First-principles data

| Formula | Space group | System | Method | Strain energy [meV/atom] | Stress along the uniaxial loading direction (positive for tension) [GPa] |
|---|---|---|---|---|---|
| Mg₅ZnO₆ | P2/m | -2.4% uniaxial strain along [001] | DFT-PBE | 5.512 | -7.347 |